DFT results

vanadium gallium nitride V3GaN (Cmcm), (130) surface plane by PET-MAD → E_ads(N2, molecular) (MLIP energies and geometries) -0.75 eV
lanthanum osmium iridium phosphide LaOsIrP2 (P4/nmm), (112) surface plane by PET-MAD → E_ads(N2, molecular) (MLIP energies and geometries) -0.65 eV
neodymium copper silicide NdCuSi (I4_1md), (112) surface plane by PET-MAD → E_ads(N2, molecular) (MLIP energies and geometries) -0.71 eV
NdMg2Rh (Cmcm), (010) surface by PET-MAD → E_ads(N2, molecular) (MLIP energies and geometries) -0.92 eV
tungsten technetium phosphide W4TcP5 (Cm), (001) surface plane by PET-MAD → E_ads(N2, molecular) (MLIP energies and geometries) -0.99 eV